Simulation summary

## thermal ALD of Pt on Pt(111) from Pt(MeCp)(CH3)3, then CH3CH2I, then H2, doses: 10 Pa for 2 s then 100 Pa for 10 s then 100 Pa for 10 s, with 5 s purges
a mean-field microkinetic model on r2SCAN+rVV10//rev-vdW-DF2 (worse than guessing on published processes) results
remark: this model missed its lab check; the model has no sink for the precursor's carbon, so any that stays limits growth; no growth of Pt, with solid C favoured; that may be false, as this functional puts deposition too far uphill
net per-cycle Pt growth at 300 °C: 0.00 atoms/nm²